Task: estimate the HSE06 hybrid DFT result for a neutral Se monovacancy (site 2 of 3) in Zn$_{4}$Cd$_{2}$S$_{3}$Se$_{3}$ [Pmm2, #25] (relative to the pure elements, supercell of 24 atoms) (remark: doubtful: it includes the strain energy of another functional's geometry).
Answer: formation energy E$_{f}$ 3.64 eV

Task: estimate the HISS result for the (11-20) surface plane of InHf$_{6}$N [R-3, #148] (12.6 Å slab).
Answer: vacuum work function 3.66 eV

Q: What does PET-OMat-S (machine-learned potential) give for a neutral He interstitial in Co$_{7}$Mn [Fm-3m, #225] (cobalt-rich, 32 atoms/cell)?
A: The formation energy E$_{f}$ is 46.26 eV.

Q: What does r2SCAN+SOC give for the (110) surface of Rh2Pt3 [I4/mmm] (7.7 Å film)?
A: The calculated E$_{gap}$ is 0.00 eV.

Q: What does DFT-LDA give for a neutral N monovacancy in In$_{2}$Mg$_{6}$N [P4/mmm, #123] (relative to the pure elements, supercell of 36 atoms) (remark: doubtful: it includes the strain energy of another functional's geometry)?
A: The formation energy E$_{f}$ is 2.62 eV.

Task: estimate the r2SCAN+SOC result for InRh$_{2}$Ba [R-3m, #166] (remark: doubtful: it includes the strain energy of another functional's geometry).
Answer: formation energy -0.40 eV atom⁻¹

Q: What does DFT (PBEsol) give for Pt replacing Pd (next to 2 Cu, 2 In and 8 Pd) in InCuPd$_{6}$ [P4/mmm, #123] (1-in-24 replacement)?
A: The substitution energy is 0.01 eV.

Q: What does DFT (PBEsol) give for a neutral In monovacancy (next to 3 Ga, 2 In and 7 Mg) in Ga$_{2}$In$_{3}$Mg$_{4}$ [C2/m, #12] (relative to the pure elements, supercell of 36 atoms)?
A: The formation energy E$_{f}$ is 0.78 eV.

Task: estimate the DFT (PBEsol) result for Sb replacing P (next to 4 Cu and 3 Zr) in Cu$_{2}$Zr$_{2}$P$_{3}$ [P-1, #2] (1-in-12 replacement).
Answer: density of states within about 0.4 eV of the Fermi energy 0.376 states/eV per atom

Task: estimate the vdW-DF2 result for the (110) surface plane of BiSnCuTe$_{3}$ [P2$_{1}$/m, #11] (7.7 Å slab).
Answer: electron affinity (EA) 4.03 eV

Q: What does r2SCAN+SOC give for the (001) surface plane of Zn$_{3}$Ir$_{2}$Ca$_{3}$ [Cmcm, #63] (7.4 Å slab)?
A: The density of states within about 0.2 eV of the Fermi energy is 0.177 states/eV per atom.

Q: What does r2SCAN meta-GGA give for neutral antisite Th on the Fe sublattice in Fe$_{4}$ThP$_{12}$ [Im-3, #204] (relative to the pure elements, supercell of 34 atoms)?
A: The formation energy E$_{f}$ is 6.33 eV.

Q: What does DFT-LDA give for As replacing S (next to 4 Bi) in Bi$_{2}$SrS$_{4}$ [Cmcm, #63] (1-in-16 replacement) (remark: doubtful: the cell's symmetry or starting geometry may have kept it from a lower structure)?
A: The calculated largest eigenvalue gap in the neighborhood of the Fermi level is 0.428 eV and the calculated E$_{LUMO}$ − E$_{HOMO}$ is 0.000 eV.

Task: estimate the DFT (PBEsol) result for the (111) surface of Co8N [Fm-3m] (4.1 Å film).
Answer: vacuum work function 5.29 eV

Task: estimate the PET-OMAD-S (machine-learned potential) result for ZnAuLa$_{2}$Si$_{2}$ [P-6m2, #187].
Answer: Voigt–Reuss–Hill shear modulus 43.59 GPa, isotropic Young's modulus in the Voigt–Reuss–Hill (VRH) scheme 111.6 GPa, elastic constant C$_{11}$ 164.4 GPa, elastic constant C$_{12}$ 66.97 GPa, elastic constant C$_{13}$ 59.10 GPa and elastic constant C$_{33}$ 93.81 GPa

Task: estimate the mBEEF result for a freestanding sheet of BiHfTe [R-3m, #166] (4-layer-thick film).
Answer: vacuum work function 5.06 eV